## Hf4RhAu in P4/mmm
LDA+SOC results
N(E) within ~0.2 eV of EF: 0.560 states/eV per atom

## TiCoAl in I4mm, [001] axis strained uniaxially by -0.5%
DFT-LDA results
cell volume per atom: 12.8 Å^3/atom

## HfZrMo4 in F-43m
GGA-PBEsol results
cell volume per atom: 17.7 Å^3/atom

## Zn2Si in Fm-3m, +2% biaxial strain in the (001) plane, other dimensions held
PET-MAD-S 1.6 (machine-learned potential) results
remark: without LO-TO splitting
highest Γ-point phonon frequency: 187 cm⁻¹